First-principles data

ωB97M-V//ωB97X-D3(BJ) gives the gas-phase dissociative electron attachment e⁻ + Rh(EtCp)(CO)2 → Rh(EtCp)(CO)⁻ + CO (remark: not checked against measurements) a minimum energy thermochemically required for the reaction at 0 K of 0.71 eV.

CCSD(T)//ωB97X-D3(BJ) gives the gas-phase dissociative ionization e⁻ + HfCl3(NHMe) → HfCl3⁺ + NHMe + 2 e⁻ (remark: not checked against measurements) a minimum energy thermochemically required for the reaction at 0 K of 12.24 eV.

r²SCAN-D4//ωB97X-D3(BJ) predicts that the gas-phase dissociative ionization e⁻ + SnH3(NEt2) → SnH3 + NEt2⁺ (rearranged) + 2 e⁻ (remark: not checked against measurements) has a minimum energy thermochemically required for the reaction at 0 K of 7.48 eV.

r²SCAN-D4//ωB97X-D3(BJ) gives the gas-phase dissociative ionization e⁻ + Nb(vinyl)Cl4 → Nb(vinyl)Cl3 + Cl⁺ + 2 e⁻ (remark: not checked against measurements) a minimum energy thermochemically required for the reaction at 0 K of 16.35 eV.

CCSD(T)//ωB97X-D3(BJ) predicts that the gas-phase electron-impact dissociative ionization As(OH) + e⁻ → As⁺ + OH + 2e⁻ (remark: not checked against measurements; an atom's spin-orbit lowering may be too small) has a minimum energy thermochemically required for the reaction at 0 K of 12.92 eV.

B2GP-PLYP-D3(BJ)//ωB97X-D3(BJ) predicts that the gas-phase electron-impact dissociative ionization e + CF2ClCF2Cl → CF2Cl⁺ + CF2Cl + 2e (parent molecule: 1,2-dichlorotetrafluoroethane) (remark: this method's mean absolute error is over its lab check's limit) has a minimum energy thermochemically required for the reaction at 0 K of 12.16 eV.

ωB97M-V//ωB97X-D3(BJ) gives the gas-phase dissociative ionization e⁻ + GeMe3Et → GeMe2Et + CH3⁺ + 2 e⁻ (remark: not checked against measurements) a minimum energy thermochemically required for the reaction at 0 K of 13.18 eV.

ωB97M-V//ωB97X-D3(BJ) gives the gas-phase dissociative electron attachment e⁻ + In(allyl)3 → In(allyl)2 + allyl⁻ (remark: not checked against measurements) a minimum energy thermochemically required for the reaction at 0 K of 1.43 eV.

PBE0-D3(BJ)//ωB97X-D3(BJ) gives the gas-phase dissociative ionization e⁻ + SeCl(NMe2) → Se(NMe2) + Cl⁺ + 2 e⁻ (remark: not checked against measurements) a minimum energy thermochemically required for the reaction at 0 K of 15.54 eV.

ωB97M-V//ωB97X-D3(BJ) gives the gas-phase dissociative ionization e⁻ + InF3(SMe2) → InF3⁺ + Me2S + 2 e⁻ (remark: not checked against measurements) a minimum energy thermochemically required for the reaction at 0 K of 14.23 eV.

CCSD(T)//ωB97X-D3(BJ) predicts that the gas-phase dissociative ionization e⁻ + GaEt → Ga + C2H5⁺ + 2 e⁻ (remark: not checked against measurements) has a minimum energy thermochemically required for the reaction at 0 K of 10.52 eV.

ωB97M-V//ωB97X-D3(BJ) gives the gas-phase dissociative electron attachment e⁻ + SiCl4(NHMe2) → SiCl3(NHMe2)⁻ (as loosely held pieces) + Cl (remark: not checked against measurements) a minimum energy thermochemically required for the reaction at 0 K of 1.50 eV.

CCSD(T)//ωB97X-D3(BJ) predicts that the gas-phase dissociative ionization e⁻ + GeH2(tBu) → GeH2 + tBu⁺ + 2 e⁻ (remark: not checked against measurements) has a minimum energy thermochemically required for the reaction at 0 K of 8.67 eV.

PBE0-D3(BJ)//ωB97X-D3(BJ) gives dissociative electron attachment to gas-phase BF2Cl yielding F⁻ and BFCl (remark: not checked against measurements) a minimum energy thermochemically required for the reaction at 0 K of 3.81 eV.

ωB97M-V//ωB97X-D3(BJ) predicts that gas-phase IrH⁺ production via e⁻ + IrH(CO) → IrH⁺ + CO + 2e⁻ (remark: not checked against measurements; includes a large, rough spin-orbit shift) has a minimum energy thermochemically required for the reaction at 0 K of 10.90 eV.

r²SCAN-D4//ωB97X-D3(BJ) gives the gas-phase DEA pathway of RuH2(CO) with RuH2⁻ as the ionic fragment and CO as the neutral fragment (remark: not checked against measurements) a minimum energy thermochemically required for the reaction at 0 K of 1.98 eV.

r²SCAN-D4//ωB97X-D3(BJ) gives the gas-phase dissociative electron attachment e⁻ + PH2Et → PH2⁻ + C2H5 (remark: not checked against measurements) a minimum energy thermochemically required for the reaction at 0 K of 1.52 eV.

B2GP-PLYP-D3(BJ)//ωB97X-D3(BJ) gives H atom elimination from PH(SiH3) upon gas-phase electron capture to leave the P(SiH3)⁻ anion (remark: not checked against measurements) a minimum energy thermochemically required for the reaction at 0 K of 1.62 eV.

PBE0-D3(BJ)//ωB97X-D3(BJ) predicts that the gas-phase electron-impact dissociative ionization e + N2H → NH⁺ + N + 2e (parent molecule: diazenyl radical) (remark: not checked against measurements; a ground state's spin is unsure; the neutral has a lower form) has a minimum energy thermochemically required for the reaction at 0 K of 19.74 eV.

PBE0-D3(BJ)//ωB97X-D3(BJ) gives the electron-induced heterolytic cleavage Al(CF3)Cl2 → Al(CF3)Cl⁺ + Cl⁻ with isomerization of the cation in the gas phase (remark: not checked against measurements) a minimum energy thermochemically required for the reaction at 0 K of 8.01 eV.

r²SCAN-D4//ωB97X-D3(BJ) gives the gas-phase dissociative electron attachment e⁻ + WO(OMe)2 → WO(OMe) + OCH3⁻ (remark: not checked against measurements) a minimum energy thermochemically required for the reaction at 0 K of 3.29 eV.

ωB97M-V//ωB97X-D3(BJ) gives the formation of the CO⁺/Cu(CO)2⁻ ion pair in electron collisions with free Cu(CO)3 molecules (remark: not checked against measurements) a minimum energy thermochemically required for the reaction at 0 K of 14.38 eV.

PBE0-D3(BJ)//ωB97X-D3(BJ) predicts that the gas-phase dissociative ionization e⁻ + BMe(AsH3) → B(AsH3)⁺ + CH3 + 2 e⁻ (remark: not checked against measurements; a ground state's spin is unsure) has a minimum energy thermochemically required for the reaction at 0 K of 10.55 eV.

CCSD(T)//ωB97X-D3(BJ) gives the gas-phase dissociative electron attachment e⁻ + SnMeI → SnMe⁻ + I (remark: not checked against measurements) a minimum energy thermochemically required for the reaction at 0 K of 1.82 eV.

B2GP-PLYP-D3(BJ)//ωB97X-D3(BJ) predicts that the gas-phase dissociative electron attachment e⁻ + SiOI2 → SiI2⁻ + O (remark: not checked against measurements) has a minimum energy thermochemically required for the reaction at 0 K of 3.77 eV.

PBE0-D3(BJ)//ωB97X-D3(BJ) predicts that the gas-phase dissociative ionization e⁻ + SiF3 → SiF2 + F⁺ + 2 e⁻ (remark: not checked against measurements) has a minimum energy thermochemically required for the reaction at 0 K of 21.94 eV.

CCSD(T)//ωB97X-D3(BJ) predicts that the gas-phase dissociative ionization e⁻ + EtCHO → C2H5 + HCO⁺ + 2 e⁻ (parent molecule: propanal) has a minimum energy thermochemically required for the reaction at 0 K of 11.65 eV.

ωB97M-V//ωB97X-D3(BJ) gives the process InCl3(PH3)(g) + e⁻ → InCl2(PH3)(g) + Cl⁺(g) + 2e⁻ (remark: not checked against measurements) a minimum energy thermochemically required for the reaction at 0 K of 16.92 eV.

B2GP-PLYP-D3(BJ)//ωB97X-D3(BJ) gives the gas-phase electron-impact dissociative ionization e + IrO4 → IrO3⁺ + O + 2e (remark: not checked against measurements) a minimum energy thermochemically required for the reaction at 0 K of 13.04 eV.

CCSD(T)//ωB97X-D3(BJ) predicts that Br atom elimination from SOBr2 upon gas-phase electron capture to leave the SOBr⁻ anion (remark: not checked against measurements; a ground state's spin is unsure) has a minimum energy thermochemically required for the reaction at 0 K of -0.49 eV.

r²SCAN-D4//ωB97X-D3(BJ) predicts that the gas-phase dissociative electron attachment e⁻ + In(dmp) → In⁻ + dmp (dmp: 3-dimethylaminopropyl) (remark: not checked against measurements; an atom's spin-orbit lowering may be too small) has a minimum energy thermochemically required for the reaction at 0 K of 1.85 eV.

CCSD(T)//ωB97X-D3(BJ) predicts that the process TiH3(g) + e⁻ → TiH2(g) + H⁺(g) + 2e⁻ (remark: not checked against measurements) has a minimum energy thermochemically required for the reaction at 0 K of 16.25 eV.